Computed values

HSE06 hybrid DFT run on orthorhombic cobalt hydrogencyanamide (CoC2N4H2) (#58) finished: electronic permittivity = 3.27, refractive index = 1.81, birefringence = 0.356, reflectance below the gap = 0.083, electronic polarisability = 9.53 Å³ per formula unit
r²SCAN and r²SCAN+rVV10 run on monoclinic ZnSb2 (#14) finished: electronic permittivity = 13.9, ionic permittivity = 0.98, refractive index = 3.73, birefringence = 0.358, reflectance below the gap = 0.333, electronic polarisability = 17.7 Å³ per formula unit
HSE06 hybrid DFT run on rhombohedral NaH6TeO6F (#146) finished: electronic permittivity = 2.48, refractive index = 1.58, birefringence = 0.025, reflectance below the gap = 0.050, electronic polarisability = 10.7 Å³ per formula unit
HSE06 hybrid DFT run on trigonal TcCs2F6 (#164) finished: electronic permittivity = 2.33, refractive index = 1.53, birefringence = 0.030, reflectance below the gap = 0.043, electronic polarisability = 12.4 Å³ per formula unit
HSE06 hybrid DFT run on trigonal lead ferrocyanide (Pb2Fe(CN)6) (#147) finished: electronic permittivity = 3.74, refractive index = 1.93, birefringence = 0.095, reflectance below the gap = 0.101, electronic polarisability = 26.4 Å³ per formula unit
HSE06 hybrid DFT run on tetragonal NiAsO4 (#109) finished: electronic permittivity = 8.28, refractive index = 2.88, birefringence = 0.641, reflectance below the gap = 0.234, electronic polarisability = 9.48 Å³ per formula unit
HSE06 hybrid DFT run on tetragonal VNiAg2S4 (#111) finished: electronic permittivity = 5.82, refractive index = 2.41, birefringence = 0.506, reflectance below the gap = 0.171, electronic polarisability = 27.9 Å³ per formula unit
r2SCAN meta-GGA run on hexagonal OsNa2O4 (#189) (remark: has imaginary modes) finished: electronic permittivity = 4.66, refractive index = 2.16, birefringence = 0.512, reflectance below the gap = 0.135, electronic polarisability = 10.8 Å³ per formula unit, highest polar longitudinal frequency = 854 cm-1
r²SCAN and r²SCAN+rVV10 run on rhombohedral InCdSbTe (#160) finished: electronic permittivity = 11.0, ionic permittivity = 2.68, refractive index = 3.31, birefringence = 0.142, reflectance below the gap = 0.287, electronic polarisability = 25.5 Å³ per formula unit
HSE06 hybrid DFT run on monoclinic TaMnCa2O6 (#11) finished: electronic permittivity = 4.52, refractive index = 2.13, birefringence = 0.159, reflectance below the gap = 0.130, electronic polarisability = 15.2 Å³ per formula unit
HSE06 hybrid DFT run on monoclinic CoZn2TeO6 (#15) finished: electronic permittivity = 3.76, refractive index = 1.94, birefringence = 0.096, reflectance below the gap = 0.102, electronic polarisability = 13.1 Å³ per formula unit
HSE06 hybrid DFT run on triclinic VSc2MnO6 (#1) finished: electronic permittivity = 4.90, refractive index = 2.21, birefringence = 0.151, reflectance below the gap = 0.143, electronic polarisability = 15.0 Å³ per formula unit
HSE06 hybrid DFT run on triclinic CsGaUO10P2 (#2) finished: electronic permittivity = 2.47, refractive index = 1.57, birefringence = 0.062, reflectance below the gap = 0.050, electronic polarisability = 20.5 Å³ per formula unit
r2SCAN meta-GGA run on tetragonal TiNa2Si4O11 (#87) (remark: has imaginary modes) finished: electronic permittivity = 2.94, refractive index = 1.72, birefringence = 0.199, reflectance below the gap = 0.069, electronic polarisability = 21.1 Å³ per formula unit, highest polar longitudinal frequency = 1169 cm-1 [measured: refractive index 1.612 (narsarsukite, at 589 nm, tetragonal)]
r2SCAN meta-GGA run on Ag3Co(CN)6 (P-31m) finished: electronic permittivity = 3.25, ionic permittivity = 0.92, refractive index = 1.80, birefringence = 0.138, reflectance below the gap = 0.082, electronic polarisability = 29.1 Å³ per formula unit
r²SCAN and r²SCAN+rVV10 run on Bi2SnTe4 (R-3m) finished: electronic permittivity = 29.1, ionic permittivity = 91.5, refractive index = 5.40, birefringence = 0.976, reflectance below the gap = 0.473, electronic polarisability = 51.5 Å³ per formula unit
r2SCAN meta-GGA run on CuAlSiSe4 (I-4) finished: electronic permittivity = 6.59, ionic permittivity = 1.99, refractive index = 2.57, birefringence = 0.044, reflectance below the gap = 0.193, electronic polarisability = 25.3 Å³ per formula unit
r2SCAN meta-GGA run on tetragonal Sn2ZnCdCu4S8 (#111) finished: electronic permittivity = 9.69, ionic permittivity = 2.79, refractive index = 3.11, birefringence = 0.166, reflectance below the gap = 0.264, electronic polarisability = 58.2 Å³ per formula unit
HSE06 hybrid DFT run on cubic thallium iodide finished: electronic permittivity = 6.32, refractive index = 2.51, birefringence = 0.000, reflectance below the gap = 0.186, electronic polarisability = 11.2 Å³ per formula unit [measured: refractive index 2.78 (CsCl type, at 589 nm, approximate); TlI (Cmcm): electronic permittivity 7.7 (square of refractive index, labelled sodium D line)]
HSE06 hybrid DFT run on orthorhombic BeCdTe2 (#33) finished: electronic permittivity = 7.03, refractive index = 2.65, birefringence = 0.062, reflectance below the gap = 0.205, electronic polarisability = 17.7 Å³ per formula unit
r²SCAN+U and HSE06 run on monoclinic NbMnSr2O6 (#12) (remark: has imaginary modes) finished: electronic permittivity = 4.70, refractive index = 2.17, birefringence = 0.136, reflectance below the gap = 0.136, electronic polarisability = 16.5 Å³ per formula unit, highest polar longitudinal frequency = 802 cm-1
r²SCAN+U and HSE06 run on monoclinic FeAgSi2O6 (#15) finished: electronic permittivity = 3.56, ionic permittivity = 6.15, refractive index = 1.89, birefringence = 0.036, reflectance below the gap = 0.094, electronic polarisability = 12.2 Å³ per formula unit
HSE06 hybrid DFT run on monoclinic calcium gallogermanate (Ca3Ga2Ge4O14) (#5) finished: electronic permittivity = 3.18, refractive index = 1.78, birefringence = 0.030, reflectance below the gap = 0.079, electronic polarisability = 28.3 Å³ per formula unit [measured: Ca3Ga2Ge4O14 (P321): refractive index 1.8239 (at 589 nm, greatest principal value)]
r²SCAN and HSE06 run on hexagonal AlNiLa3S7 (#173) finished: electronic permittivity = 6.13, ionic permittivity = 9.99, refractive index = 2.48, birefringence = 0.018, reflectance below the gap = 0.180, electronic polarisability = 41.1 Å³ per formula unit